DFT results

Formula & Symmetry & Case & Functional & Result \\
\hline
orthorhombic ZnHg$_{2}$Pd & Pmm2, No. 25 & +3% biaxial strain in the (001) plane, other dimensions held & GGA-PBEsol & mean nearest-neighbour distance 2.799 Å; shortest bond length from Hg to its first coordination sphere 2.832 Å; longest center-to-vertex distance in the Hg coordination polyhedron 3.178 Å \\
sulvanite-type Cu3TaSe4 & P-43m & +0.8% uniaxial strain along [111] & GGA-PBEsol & low-frequency dielectric constant 8 \\